* Bi2Te3, sheet: HSEsol calculated E_g^dir 1.780 eV